First-principles data

We ran DFT (r2SCAN) on MnMoN in I41md and found that its mass density is 7.86 g/cm3, its energy relative to competing phases is 90 meV per atom, its energy of cohesion is 4.91 eV per atom and its density of states at the Fermi level is 0.37 per eV per atom.
We ran DFT (r2SCAN) on Mg2NiSc3Si3 in Amm2 and found that its mass density is 3.48 g/cm3, its energy relative to competing phases is 55 meV per atom, its energy of cohesion is 4.44 eV per atom and its density of states at the Fermi level is 0.63 per eV per atom.